First-principles data

Calculations on Cu substituting for Zn (site 2 of 5) in MgZn5S3Te3 (Pm) (1 in 10) with DFT-LDA (remark: doubtful) yield a cell spin magnetic moment of 0.468 Bohr magnetons and a largest local spin magnetic moment μ$_{spin}$ of 0.106 Bohr magnetons.
Calculations on an ultrathin sheet of PtZrSe$_4$ (P2/m) (1 monolayer) with DFT-LDA yield a conduction band minimum below the vacuum level of 5.28 eV.
Calculations on a (010)-oriented slab of titanium monosilicide (around 9 Å in thickness) with DFT (PBE) yield a cell length a of 5.009 Å, a lattice constant b of 6.534 Å, a mean nearest-neighbor separation of 2.461 Å and a thickness t measured between outermost atomic centres of 7.505 Å.
Calculations on Zr3Cu3PdSi2 (P-62m) with DFT (PBEsol) yield a calculated bandgap of 0.00 eV.
Calculations on fcc Ca (Fm-3m) with DFT (PBEsol) yield an average DOS within approximately ±0.4 eV of the Fermi level of 1.176 states/eV per atom.
Calculations on Hg$_4$SeS$_3$ (P$\bar{4}$3m) with RPBE+D3 yield a cell volume per atom of 27.2 Å³ per atom.
Calculations on ZnO (P42/mnm) with DFT (PBE) yield a cell length a of 5.623 Å and a c-axis lattice parameter of 3.287 Å.
With DFT-LDA, we obtain for WNb (Cmme) a calculated bandgap of 0.00 eV.